Computed values

La6AuGa in C2/m, Zn substituting for Au, 1 in 4; r²SCAN; cell parameter a 7.838 Å; lattice parameter b 7.842 Å; lattice constant c 8.955 Å; average distance from the impurity site to the 8 nearest atoms 3.261 Å; relative change in mean atomic volume -0.099 %